DFT results

Within AM05, NaSbSeTe in P3m1 is found to have a mean electron effective mass of 0.15 m_e.
Zn3S2Se in P3m1 (+1.5% biaxial strain in the (0001) plane) was studied in PBE, where its mean electron effective mass equals 0.14 m_e.